With r2SCAN+rVV10 on rev-vdW-DF2 geometries, we obtain for an ordered monolayer of the alcohol C12H26O (R-OH → RO* + H*, R = dodecyl, H* on a surface anion) on Al<sub>2</sub>O<sub>3</sub>(0001) (α phase, clean surface) (5.11 molecules per nm², 1 per cell) (remark: this kind of calculation missed its lab check; such changes were mostly too negative) a work function change upon coating (vacuum level shift, no band bending) of 1.43 eV.